Calculated properties

| compound | space group | case | method | remark | result |
|---|---|---|---|---|---|
| TaFe3 intermetallic | Fm-3m, cubic | - | PBEsol | - | Poisson's ratio (Voigt–Reuss–Hill average) 0.326; aggregate compressional wave velocity V_P 5.575 km s⁻¹; transverse acoustic velocity v_T in polycrystalline form 2.833 km s⁻¹; θ_D from elastic constants 409.4 K |
| Pb5GeSe3S3 | P4/mmm, tetragonal | - | r2SCAN | - | atomic volume 27.1 Å3/atom |
| PbSnCdSe3 (lead tin cadmium selenide) | I4mm, tetragonal | - | r2SCAN | - | crystallographic density D_x 6.923 g/cm3; mean nearest-neighbour distance 2.786 Å; cell parameter a 4.265 Å; c 17.80 Å; average distance from the Cd site to its 2 nearest neighbors 2.746 Å |
| Ge2SeTe | Cm | - | PBEsol | - | E_f -0.16 eV atom⁻¹ |
| SrAg6Si2 (strontium silver silicide) | P4/mmm, tetragonal | in the unit cell of CaAg6Si2 | r2SCAN | doubtful | modulus of rigidity (Hill average) 40.72 GPa; Hill-averaged Young's modulus 107.8 GPa; C12 65.82 GPa; C33 143.8 GPa; Poisson's ratio (Voigt–Reuss–Hill average) 0.324; aggregate compressional wave velocity V_P 4.429 km s⁻¹ |
| ordered AlAs0.375Sb0.625 | R3m, rhombohedral | - | PBEsol | - | atomic volume 26.9 Å3/atom |
| Ti2Fe2Ir2AlGa | P-4m2 | - | MACE-MPA-0 (machine-learned potential) | - | K_0 200 GPa |
| MnRhTe (manganese rhodium telluride) | F-43m, cubic | - | RPA@PBEsol | doubtful: it includes the strain energy of another functional's geometry | E_f -0.36 eV atom⁻¹ |
| Si2SO3 | C2, monoclinic | C2 ordered phase, 54% dissimilar pairs | GW (G₀W₀@HSE06) | - | theoretical band gap E_g 7.86 eV |
| ordered Sn0.45Ge0.15Si0.4 | C2, monoclinic | uniaxial strain ε = +2% along [001] | PBEsol | - | atomic volume 26.8 Å3/atom |
| Nb6GaGe | Pm-3 | - | WC | doubtful: it includes the strain energy of another functional's geometry | E_f -0.26 eV atom⁻¹ |
| Pt5PbGe (platinum lead germanide) | P4/mmm, tetragonal | - | HISS | without LO-TO splitting | highest phonon wavenumber at q = 0 (without LO–TO splitting) 256 cm^-1 |